amorphous In-Zn oxide (In:Zn = 1:1), O atom (bonded to 1 In and 2 Zn; 3.16 Å from the defect) at an O vacancy holding one H (charge +1; as H on metal; the missing O was bonded to 1 In and 3 Zn; nearest metals Zn at 1.9 Å, In at 1.9 Å, Zn at 2.1 Å, Zn at 2.6 Å and Zn at 3.3 Å) by DFT (r2SCAN) (remark: such values missed their lab check; a learned potential made the glass) → ¹⁷O C_Q 4.59 MHz, asymmetry ηQ of the quadrupole coupling tensor 0.59
Cu in Fm-3m, Ru-H pair (Ru on Cu's site and interstitial H), 108-site supercell, 1.69 Å apart, sharing 3 host neighbours, H beside 3 Cu by DFT (r2SCAN) → d_min(H-Cu) 1.66 Å
a-SiOC (9 at.% C, H-free, Si42C10O64 supercell), one N2 molecule, most stable site in a single supercell, center 3.45 Å from the nearest unperturbed host atom, shortest guest–host distance d(N–O) = 3.27 Å, static by r²SCAN+rVV10 (remark: the glass is a bond-switching model; for the intact gas, which may also react with the glass) → maximum guest harmonic frequency in the frozen-host approximation 2490 1/cm, 2nd highest harmonic frequency of the guest (host atoms fixed) 100 1/cm, 3rd highest harmonic frequency of the guest (host atoms fixed) 80 1/cm, 4th highest harmonic vibrational wavenumber of the guest in the rigid glass 60 1/cm, 5th highest harmonic vibrational wavenumber of the guest in the rigid glass 50 1/cm
the gas-phase ion-pair formation e⁻ + Ir(C5Me5) → Ir⁻ + C5Me5⁺ + e⁻ by B2GP-PLYP-D3(BJ)//ωB97X-D3(BJ) (remark: not checked against measurements; a ground state's spin is unsure) → thermochemical threshold Eth(0 K) 8.58 eV
dissociation of adsorbed RuH(PF2)(PF3)2 into adsorbed Ru(PF2)(PF3)2 and H on Ru(0001) by harmonic transition-state theory on optB88-vdW//rev-vdW-DF2 (remark: the same calculation in rev-vdW-DF2 missed its lab check on barriers) → log10 of the forward rate coefficient in s⁻¹ at 200 °C 10.9, log10 of the forward rate coefficient in s⁻¹ at 300 °C 11.3, log10 of the forward rate coefficient in s⁻¹ at 400 °C 11.6, common logarithm of the rate constant of the back reaction in s⁻¹ per site, at 300 °C and unit coverages 11.5
an extra K atom in amorphous Na2Si2O5, charge +1, Fermi level at mid-gap, mean over cells' lowest sites by DFT (r2SCAN) (remark: not checked against measurements; a learned potential made the glass) → solution energy relative to bulk K -1.76 eV, solution energy (atomic K reference) -2.61 eV
Si(CH3)2(OH)(ads) on Mo(110) by RPBE//rev-vdW-DF2 (remark: the same calculation in rev-vdW-DF2 missed its lab check) → formation energy referenced to gas-phase CH4, SiH4, H2O and H2 -0.55 eV
SiBCN (amorphous, 8 at% H, model formula Si28B24N54C8H10), one Ar atom, migration bottleneck in a single cell, within a ring of 8 Si, 3 B and 11 N, nearest atom of the unperturbed glass 1.98 Å from the center, Ar–H the shortest contact at 2.27 Å by r²SCAN+rVV10 (remark: the glass is a bond-switching model) → hopping distance for the barrier crossing 5.4 Å, largest shift in position of a glass atom from before to after the hop 0.3 Å, activation energy for that single hop out of the shallower well (coarser computational settings) 1.39 eV, barrier height of that single hop above the lower of its two minima, at coarser numerical settings 1.78 eV
HCl on Si(110) terminated by one H atom per surface Si atom, adsorbed as the whole molecule, 0.80 per square nanometre by RPA+rSE@PBEsol//r²SCAN+rVV10 (remark: not checked against measurements) → adsorption energy (negative if bound) -0.12 eV
gas-phase abstraction Ru(C2H5)Cp(CO)2 + OH → Ru(C2H4)Cp(CO)2 + H2O by ωB97X-D3(BJ) → entropy of reaction at 298 K and 1 bar 17.9 J/(mol K), zero-point energy correction to the reaction enthalpy -5.5 kJ/mol
oxygen-deficient Al-doped rutile TiO2 (2 Ti-site Al and 1 O vacancy in 16 f.u.), most stable configuration found, (101)-oriented film pseudomorphic on MoO2, P1 symmetry, axes of the ideal rutile cell by PBEsol on r²SCAN+rVV10 geometries (remark: this method missed its lab check; the rutile cell can't hold a distortion that may lower it; for one orientation of the dopants) → optical dielectric constant along the a axis 5.56, ion-clamped dielectric constant along b 5.79, c-axis electronic dielectric constant 7.32
gaseous Ga(NEt2)2, name: bis(diethylamido)gallium by r²SCAN-D4//ωB97X-D3(BJ) (remark: not checked against measurements) → vertical ionization energy 6.52 eV, adiabatic ionisation potential (AIP) 5.67 eV, vertical electron affinity EA_v 0.83 eV, EA (adiabatic) 1.49 eV, anion VDE 1.73 eV
V_O near the m-HfO2(001)/a-SiO2 interface, site bonded to 3 Hf atoms, 3.5 Å on the monoclinic HfO2 side of interface 2 by DFT (r2SCAN) (remark: one site in one model; a nearby site is lower; a lower state of another sort isn't counted; the same calculation in HSE06 missed its lab check) → trap energy above the monoclinic HfO2 valence band, +1/0 transition 3.33 eV
OH-terminated amorphous HfO2 (6.7 OH nm⁻²), trimethoxy(phenyl)silane adsorbed, in-plane cell area 1.19 nm² by ωB97M-V//r²SCAN+rVV10 (remark: not checked against measurements; includes a surface proton's move; one patch of a glass that a learned potential made) → non-dissociative adsorption energy (negative if bound) -1.68 eV
Zr-doped o-HfO2 (Pca2₁) at 75% of the cation sites, with the dopants layered in successive adjacent cation planes perpendicular to b, Zr24Hf8O64 supercell, zero stress by DFT (PBEsol) (remark: not checked against measurements) → ε∞ (mean) 5.43
GaAs(110) fully covered by OH on the top Ga sites and H on the top As sites, one per site, reaction O-H* + HfCl4 → O-HfCl3* + HCl (first ligand exchange), in-plane supercell area 1.35 nm² by ωB97M-V//r²SCAN+rVV10 (remark: r2SCAN+rVV10 missed its lab check on barriers) → surface reaction barrier from the adsorbed reactant, E_act 0.71 eV, ΔETS with reactants at infinite separation as reference -1.15 eV, Ea,rev (from adsorbed products) 0.12 eV, maximum uphill energy along the full pathway through desorption, from any state to any later one 0.79 eV
freestanding 1T-ZrS2 monolayer with one Ti adatom by hybrid DFT (HSE06) (remark: a further charge may be stable) → most stable charge state for EF at midgap 2 e, stable charge state, max. 2 e, lower end of the range of stable charges -1 e
gaseous IrI4, name: iridium tetraiodide by PBE0-D3(BJ)//ωB97X-D3(BJ) (remark: not checked against measurements) → vertical ionization energy 8.11 eV, adiabatic ionisation potential (AIP) 7.99 eV
otherwise clean silicon (001) surface with 2×1 periodicity and a single carbon atom immediately below the reaction site, reaction SiH2* → SiH* + H* (decomposition of an adsorbed fragment; the group's H moves to a surface Si atom that is bonded to its site) bridging neighbouring atoms of two dimers in one row (Si and Si), in-plane supercell area 2.36 nm² by rev-vdW-DF2//r²SCAN+rVV10 (remark: not checked against measurements; a state with two lone dangling bonds may have a lower, spin-polarized form) → reaction energy (ΔE_rxn) -0.32 eV
gas-phase dissociative ionization e⁻ + Si(NH2)(NMe2) → Si(NH2) + NMe2⁺ + 2 e⁻ by CCSD(T)//ωB97X-D3(BJ) (remark: not checked against measurements; a ground state's spin is unsure; the ion is taken intact, though it has a lower isomer) → thermochemical threshold Eth(0 K) 12.73 eV
amorphous 2:1:2 indium-gallium-zinc oxide, O atom (bonded to 1 In, 1 Ga and 1 Zn at 1.82 to 2.12 Å), defect-free, melt-quenched sample 1 by HSE06 on r²SCAN geometries (remark: such values missed their lab check; a learned potential made the glass) → ¹⁷O C_Q 4.82 MHz
atomic Cl adsorbed on Co/Si-terminated CoSi2(110) by rev-vdW-DF2 (remark: this method missed its lab check on binding energies) → harmonic free energy of adsorption at 10 Pa and 200 °C -2.38 eV, harmonic free energy of adsorption at 10 Pa and 300 °C -2.17 eV, harmonic free energy of adsorption at 10 Pa and 400 °C -1.97 eV
amorphous 1:3:2 indium-gallium-zinc oxide, H atom (neighbours Ga at 1.62 Å (which has 3 O), Ga at 1.84 Å (3 O); nearest O at 2.83 and 2.90 Å) at an O vacancy holding one H (charge 0; as H on metal; the missing O was bonded to 2 Ga and 1 Zn; nearest metals Ga at 1.8 Å, Ga at 1.9 Å, Zn at 2.6 Å, Ga at 3.5 Å and Zn at 3.6 Å) by HSE06 on r²SCAN geometries (remark: a learned potential made the glass; this form is never the stable one in HSE06) → s-channel spin population in the atom's projector augmented-wave sphere 0.002 electrons
low-density amorphous InGaZnO4 (5.24 g/cm³), O atom (bonded to 2 In and 1 Ga; 3.93 Å from the defect) at an O vacancy (charge 0; the missing O was bonded to 2 Ga and 1 Zn; nearest metals Zn at 1.5 Å, Ga at 1.5 Å, Ga at 2.6 Å, In at 3.3 Å and In at 3.8 Å) by LAK on r²SCAN geometries (remark: such values missed their lab check; a learned potential made the glass; includes a lasting rearrangement of the glass) → ¹⁷O C_Q 5.14 MHz
OH-terminated amorphous SiO2 (4.1 OH nm⁻²), reaction [C2H3O2]* + AlMe2(OiPr) → Me* + [C2H3O2]AlMe(OiPr) (AlMe2(OiPr) = isopropoxodimethylaluminium) at a full inhibitor layer of acetic acid (bound by AcOH + OH* → C2H3O2* + H2O; 3.4 per nm²), in-plane cell area 1.45 nm² by rev-vdW-DF2//r²SCAN+rVV10 (remark: not checked against measurements; one patch of a glass that a learned potential made; the slab has a lower form) → adsorbed-product state energy with respect to the isolated reactants -1.82 eV, overall energy change of reaction from isolated reactants to isolated products -1.04 eV
the gas-phase dissociative ionization e⁻ + SnMe3(OiPr) → SnMe2(OiPr) + CH3⁺ + 2 e⁻ by PBE0-D3(BJ)//ωB97X-D3(BJ) (remark: not checked against measurements) → thermochemical threshold Eth(0 K) 12.81 eV
wurtzite GaN in P63mc, Ru on Ga's site by hybrid DFT (HSE06) → r_min(Ru–N), charge state q = +2 1.88 Å, off-center distance of the Ru dopant, charge state +2 0.07 Å, r_min(Ru–N), charge state q = +1 1.92 Å, off-center distance of the Ru dopant, charge state +1 0.08 Å, r_min(Ru–N), charge state q = 0 1.99 Å, off-center distance of the Ru dopant, charge state 0 0.11 Å
interstitial H in non-crystalline In-Ga oxide of metal ratio In:Ga = 1:2 by DFT (r2SCAN) (remark: a learned potential made the glass; not checked against measurements) → inter-site standard deviation of the lowest single-step proton migration barrier between O atoms, charge +1 0.33 eV
Gd in place of Zr at the 180° domain wall on (100) in polar orthorhombic (Pca21) ZrO2, with the tetragonal pattern reversed and the polar layers in register, charge -1, defect at (0, 0, 0) of the non-polar parent's cell, one defect per 51 Å² of wall, wall moving with oxygen crossing the cation plane by r²SCAN on r²SCAN+rVV10 geometries (remark: not checked against measurements) → DW migration barrier, defect-free, same wall area 0.071 eV
Si substituting for C close to the interface between SiO2 and 4H-SiC(11-20), 4H-SiC region, 3.7 Å from interface no. 2, 4 Si in the site's first coordination shell by hybrid DFT (HSE06) (remark: one site in one model; a metastable level; includes a wider rearrangement of the stack; not converged with the cell's size; this method missed its lab check) → (+1/0) charge transition level above the VBM of 4H-SiC 1.04 eV, ε(+1/0) relative to the conduction band minimum of 4H-SiC, measured downward 2.09 eV, (+1/0) charge transition level above the VBM of amorphous SiO2 3.17 eV, trap depth below the conduction band of amorphous SiO2, +1/0 transition 4.31 eV
rock salt MgO, Cr interstitial (Cr_i) by DD-RSH-CAM (remark: a lower state may be missing; less sure for a partly filled d or f shell; the host's gap may be too wide; the guest may have taken a host atom's site; this method missed its lab check) → triple donor level (+3/+2) above Ev 3.95 eV, triple donor level (+3/+2) below Ec 4.57 eV
clean (111) surface of Ir, reaction Ta(NMe2)5 → Ta(NMe2)4* + NMe2* (dissociative adsorption), in-plane supercell area 1.02 nm² by r²SCAN+rVV10 (remark: crowded by its periodic images) → zero-point vibrational contribution to the activation energy out of the adsorbed precursor state -0.02 eV, zero-point correction to ETS, with the separated reactants as the zero of energy -0.03 eV